We ran rev-vdW-DF2 on Ge2PtTi2 in P4/mbm and found that its density of states within about 0.4 eV of the Fermi level is 0.715 states/eV per atom.

When Hg substituting for Al in Fe7Al4Ge6 in Im-3m (1 in 8) is calculated with r2SCAN (remark: doubtful), the density of states within about 0.4 eV of the Fermi level is 0.425 states/eV per atom, the spin polarisation near the Fermi level is -52.04 %, the net spin moment of the cell is 19.62 μB and the largest spin moment on one atom is 2.074 μB.

We ran PBEsol on a neutral Sr-on-Pt antisite (12-fold site) in SrPt3P in Pm (30-atom cell) and found that its density of states within about 0.4 eV of the Fermi level is 0.436 states/eV per atom.

When tin incorporated on the silicon sublattice (4-fold site) in Ca2CuSi3Zn4 in C222 (1 in 9) is calculated with PBEsol, the density of states within about 0.4 eV of the Fermi level is 0.259 states/eV per atom.

When a neutral nickel-on-germanium antisite defect in Ge2Ni5 in Cccm (28-atom cell) is calculated with MS2, the density of states within about 0.4 eV of the Fermi level is 0.899 states/eV per atom.

We ran HSE06 on AlLuPt in Pnma and found that its density of states within about 0.4 eV of the Fermi level is 0.346 states/eV per atom.

When MoNi4V8W3 in I4/mmm is calculated with r2SCAN, the density of states within about 0.4 eV of the Fermi level is 1.149 states/eV per atom.

We ran BEEF-vdW on Pt substituting for Co in Ti4CoAl3 in Cm (1 in 5) and found that its density of states within about 0.4 eV of the Fermi level is 0.964 states/eV per atom.

We ran HSE06 on a neutral Zn vacancy (site 3 of 3) in MgCu4Zn3 in P4/mmm (32-atom cell) and found that its density of states within about 0.4 eV of the Fermi level is 0.221 states/eV per atom.

When a neutral Pt vacancy (site 4 of 4) in Pt4SSe4Te3 in Pm (24-atom cell) is calculated with HSE06, the density of states within about 0.4 eV of the Fermi level is 0.240 states/eV per atom.

When Co2Ga2IrMn2Pt in P-4m2 is calculated with PBEsol, the density of states within about 0.4 eV of the Fermi level is 0.441 states/eV per atom, the spin polarisation near the Fermi level is 61.74 % and the largest spin moment on one atom is 3.195 μB.

When Au substituting for Cu (site 4 of 4) in CoCu in R3m (25% Au) is calculated with r2SCAN, the density of states within about 0.4 eV of the Fermi level is 0.600 states/eV per atom, the spin polarisation near the Fermi level is -54.84 %, the net spin moment of the cell is 7.37 μB and the largest spin moment on one atom is 1.985 μB.

We ran r2SCAN-L on aluminum incorporated on the silicon sublattice (site 1 of 3) in GaPt3Si4Sr2 in C222 (1 in 12) and found that its density of states within about 0.4 eV of the Fermi level is 0.384 states/eV per atom.

We ran PBEsol on carbon incorporated on the nitrogen sublattice (site 2 of 3) in N5Nb4V in P-6m2 (1 in 20) and found that its density of states within about 0.4 eV of the Fermi level is 0.236 states/eV per atom.

We ran N12 on Ni substituting for Mn in MnB in I41/amd (1 in 16) and found that its density of states within about 0.4 eV of the Fermi level is 0.713 states/eV per atom, its spin polarisation near the Fermi level is 20.69 %, its net spin moment of the cell is 24.94 μB and its largest spin moment on one atom is 1.795 μB.

We ran LDA on a neutral vacant bismuth site in BiInSn in P3m1 (27-atom cell) and found that its density of states within about 0.4 eV of the Fermi level is 0.535 states/eV per atom.